DFT results

We ran PBE on tetragonal ordered Al0.5Ga0.5N (P4/mmm, tetragonal) (remark: doubtful: it includes the strain energy of another functional's geometry) and found that its energy of mixing from AlN and GaN in the Fm-3m structure is 38.57 meV/atom.